Mg5CuNi2O8 [P4/mmm, No. 123] by AM05 → DOS within ~0.4 eV of EF 0.328 states/eV per atom, spin polarisation of the electronic states near the Fermi level -7.43 %, max. atomic spin moment ms 1.229 Bohr magnetons